First-principles data

| Compound | Symmetry | System | Functional | Result |
|---|---|---|---|---|
| ClCsO<sub>3</sub> | Pmn2<sub>1</sub>, No. 31 | +4.5% biaxial strain in the (100) plane, other dimensions held | LDA | CBM effective mass 1.41 m₀ |
| β-tin Si | - | - | GGA-PBE | average DOS within approximately ±0.2 eV of the Fermi level 0.357 states/eV per atom; ⟨v<sub>F</sub>⟩ 12.47 10⁵ m/s |